crystal; space group; system; method; bond length r(H–O) in the defect centre [Å]; H···A distance (A = nearest acceptor faced by the defect H, here O) [Å]
ordered Hf0.5Zr0.5O2; Pc, monoclinic; (Y_Zr–H_i) defect complex, polar orthorhombic phase, Hf and Zr in alternate (001) planes, charge 0, C1 symmetry; RPBE at r2SCAN's lattice; 0.979; 2.035